DFT results

Calculations on HfMn₆Sn₆ (#191) (under biaxial strain of +0.75% in the (0001) plane) with WC yield a theoretical E_gap of 0.00 eV.